* monoclinic MgAgCl₃ (P2₁/m): PBE0 computed band-gap energy 5.11 eV
* β-NaFeO2-type MgSiN₂, +0.8% [001] uniaxial strain: mBJ m_h* (harmonic average over directions) 1.686 m_e
* tetragonal YScAl₆ (P4/mmm): DFT (r2SCAN) formation enthalpy -0.46 eV/atom
* Au4Cu3Li (I4/mmm): MACE-MPA-0 (machine-learned potential) bulk modulus B 108 GPa
* tetragonal LaNbO₄ (I4₁/amd), fixed LuNbO₄ cell: SCAN (remark: doubtful) m_h* (harmonic average over directions) 1.553 m_e
* cubic CsPbCl₃ (Pm3̄m), under biaxial strain of +0.5% in the (001) plane: CHGNet 0.3.0 (machine-learned potential) strain-induced change in total energy 0.288 meV/atom, direction-averaged in-plane stress σ_ip (positive for tension) 0.241 GPa
* monoclinic Ta₂Nb₄As₃Bi₃ (Cm), under biaxial strain of -1.5% in the (100) plane: PET-OMat-S (machine-learned potential) strain-induced change in total energy 6.878 meV/atom, direction-averaged in-plane stress σ_ip (positive for tension) -3.465 GPa
* tetragonal CoTeO (P4/nmm): hybrid DFT (HSE06) (remark: doubtful: it includes the strain energy of another functional's geometry) formation enthalpy -0.43 eV/atom
* cubic WIr₇ (Fm3̄m): DFT (r2SCAN) density of states within about 0.2 eV of the Fermi energy 0.602 states/eV per atom
* monoclinic SrAg₂IrF₈ (P2/m), fixed BaAg₂IrF₈ cell: DFT (r2SCAN) magnetic moment per atom 0.08 μB/atom
* monoclinic IrN₂ (P2₁/c), ε_biax = -2.25% in the (100) plane, all other strains zero: hybrid DFT (HSE06) computed band-gap energy 1.16 eV
* monoclinic MnNi₂ (P2₁/m), +3% [100] uniaxial strain: MEAM (force field) strain-induced change in total energy 5.626 meV/atom, applied uniaxial stress (σ > 0 for tension) 4.990 GPa